Calculations on HfSeH2 [R3m] (-1.5% isotropic strain within the (0001) plane) with rev-vdW-DF2 (remark: doubtful: the gap is so narrow that the bands may be crossed or inverted) yield a calculated electronic band gap of 0.14 eV.
With MS1, we obtain for TiIrAl4 [Cmmm] a calculated electronic band gap of 0.00 eV.